Simulation summary

Calculations on the dissociation of HN3⁻ into NNN⁻ and H in the gas phase (parent molecule: hydrazoic acid) with ωB97M-V//ωB97X-D3(BJ) (remark: not checked against measurements; the ion is at best metastable) yield a dissociation energy at 0 K of 1.21 eV.

With ωB97M-V//ωB97X-D3(BJ), we obtain for the dissociation of SiH2FI⁻ into SiHFI⁻ and H in the gas phase (remark: not checked against measurements) a dissociation energy at 0 K of 1.84 eV.

Calculations on the unimolecular gas-phase decomposition of the rearranged SO2Br monocation to SO2⁺ + Br with ωB97M-V//ωB97X-D3(BJ) (remark: not checked against measurements) yield a dissociation energy at 0 K of 2.66 eV.

Calculations on the gas-phase dissociation Ni(acac)⁺ → Ni⁺ + acac (acac: acetylacetonato) with ωB97M-V//ωB97X-D3(BJ) (remark: not checked against measurements) yield a dissociation energy at 0 K of 4.30 eV.

With ωB97M-V//ωB97X-D3(BJ), we obtain for bond cleavage in isolated MoF4(OH)⁻ giving MoF4⁻ + OH (remark: not checked against measurements) a dissociation energy at 0 K of 3.82 eV.

Calculations on gas-phase fragmentation of the MnOF2⁻ anion to F⁻ and neutral MnOF with ωB97M-V//ωB97X-D3(BJ) (remark: not checked against measurements; the double hybrid and the other functionals disagree; spin-contaminated) yield a dissociation energy at 0 K of 3.76 eV.

Calculations on the gas-phase dissociation CF3CF=CH2⁺ → CF3 + CH2=CF⁺ (parent molecule: 2,3,3,3-tetrafluoropropene) with ωB97M-V//ωB97X-D3(BJ) (remark: not checked against measurements) yield a dissociation energy at 0 K of 2.66 eV.

With ωB97M-V//ωB97X-D3(BJ), we obtain for the gas-phase dissociation SiClI2⁻ → SiClI + I⁻ (remark: not checked against measurements) a dissociation energy at 0 K of 1.64 eV.

With ωB97M-V//ωB97X-D3(BJ), we obtain for the gas-phase dissociation RhOI2⁺ (rearranged) → RhI2⁺ (rearranged) + O (remark: not checked against measurements; unsure, as CCSD(T) disagrees) a dissociation energy at 0 K of 2.77 eV.

With ωB97M-V//ωB97X-D3(BJ), we obtain for the gas-phase dissociation Zr(NMe2)⁺ (rearranged) → Zr + NMe2⁺ (remark: not checked against measurements; an atom's spin-orbit lowering may be too small; a ground state's spin is unsure; the ion is taken intact, though it has a lower isomer) a dissociation energy at 0 K of 6.50 eV.

Calculations on bond cleavage in isolated SnCl3(NH2)⁻ giving SnCl3⁻ + NH2 with ωB97M-V//ωB97X-D3(BJ) (remark: not checked against measurements) yield a dissociation energy at 0 K of 0.96 eV.

Calculations on the gas-phase dissociation Rh(CO)(CNMe)⁺ → Rh(CO)⁺ + CNMe (CNMe: methyl isocyanide) with ωB97M-V//ωB97X-D3(BJ) (remark: not checked against measurements; unsure, as CCSD(T) disagrees; a ground state's spin is unsure) yield a dissociation energy at 0 K of 2.49 eV.